Simulation summary

* 4H-SiC in P6₃mc, Cl on the C site neighboring N on the C site, 4H polytype, charge 0, on the C site with 4 Si at 1.88 to 1.90 Å: r2SCAN (remark: such values missed their lab check; the frozen core may make Si's shifts 10 to 20% too large) initial-state Si 2p core-level binding energy shift relative to the pristine crystal for an atom 1.8 Å from the defect center 0.05 eV, initial-state Si 2p core-level binding energy shift relative to the defect-free crystal for an atom 2.5 Å from the defect center (4th highest value among 4 inequivalent site types at that distance) 0.38 eV, initial-state Si 2p core-level shift (CLS, binding-energy scale) from the perfect lattice for one atom in the shell 2.5 Å from the defect center, ranked 3rd of the shell's 4 site classes by decreasing value 0.44 eV, initial-state ΔEB(Si 2p) w.r.t. perfect crystal (one atom at r = 2.5 Å from defect center, 2nd highest value of 4 site types at this r) 0.94 eV, Si 2p binding energy shift from the defect-free crystal in the initial-state approximation, for one atom 2.5 Å from the defect centre (highest value of 4 site types at this distance) 1.01 eV, initial-state Si 2p core-level binding energy shift relative to the pristine crystal for an atom 3.7 Å from the defect center -0.20 eV
* CHCHCCHCO adsorbed on the Cu(111) surface: rev-vdW-DF2 nearest surface Cu distance from adsorbate C 1.96 Å, nearest surface Cu distance from adsorbate O 2.21 Å, maximum C-H bond length within the adsorbate 1.11 Å, max. C-C bond length (adsorbate) 1.44 Å, C-O bond length of the adsorbed species 1.26 Å
* reaction Al(N(CH3)2)3* → Al(N(CH3)2)2* + N(CH3)2* on Al-terminated RuAl(100): r²SCAN+rVV10//rev-vdW-DF2 (remark: this method puts whole depositions too far uphill) ΔE of reaction with adsorbates at infinite separation 0.52 eV
* amorphous SiOCN with 11% H (modelled as Si40O40N18C10H14), reaction Si-C + H2 → Si-H + H-C of one molecule with one Si-C bond, at one 1.98 Å bond picked for a low transition state, with the attacked Si bonded to 2 O, 1 N and 1 C, and the leaving C to 2 H and 2 Si at angles of 97°, 109° and 140° to the bond: PBE0-D3(BJ) on r²SCAN+rVV10 geometries (remark: not checked against measurements; the glass is a bond-switching model) energy of the molecular precursor state relative to the gas-phase molecule plus the empty glass -0.16 eV
* non-crystalline TiO₂ with 4.1 surface OH groups per square nanometer, reaction Ru(EtCp)2 → Ru(EtCp)* + EtCp* (Ru(EtCp)2 = bis(ethylcyclopentadienyl)ruthenium), 1.46 nm² cell: rev-vdW-DF2//r²SCAN+rVV10 (remark: r2SCAN+rVV10 missed its lab check on barriers; a higher saddle may lie on the way; one patch of a glass that a learned potential made; the saddle covers only part of the step; the saddle may be that of another motion) ETS − EIS, with the adsorbed state as initial state (IS) 3.10 eV, transition-state energy referenced to the reactants at infinite separation 2.01 eV
* CH₃ adlayer/MoSi₂(101̄1) (hexagonal phase, Si-terminated), 1.07 nm² cell: rev-vdW-DF2 (remark: not checked against measurements; lies above a mixture of thinner and denser layers in rev-vdW-DF2) E_ads per adsorbate at 7.5 nm⁻² (average, negative = bound) -2.22 eV
* wz-ZnO with a cation-site Mg concentration of 33.3%, (0001) film at +3% biaxial strain, one quasi-random Zn32Mg16O48 cell: r2SCAN (remark: not checked against measurements) open-circuit LA velocity along c, vL^D 6.10 km s⁻¹
* pristine bixbyite In₂O₃(111) surface, reaction In* + Al(C2H5)3(g) → [1 Al in In's place]* + In(C2H5)3(g) at a top In atom (originally bonded to 5 O), 1.78 nm² cell: HSE06-D3(BJ)//r²SCAN+rVV10 (remark: not checked against measurements) ΔE_rxn of the conversion -1.60 eV